formula & case & method & electron effective mass [m0] \\
\hline
Ge$_{2}$PBr & nanosheet, strained +2% along both in-plane axes & LDA & 0.18 \\